CH3C(C)C(CH2)O adsorbed on Ru(0001)
functional: rev-vdW-DF2
shortest bond from adsorbate C to surface Ru: 2.01 Å
shortest bond from adsorbate O to surface Ru: 2.03 Å
longest C-C bond length within the adsorbate: 1.51 Å
C-O bond length within the adsorbate: 1.32 Å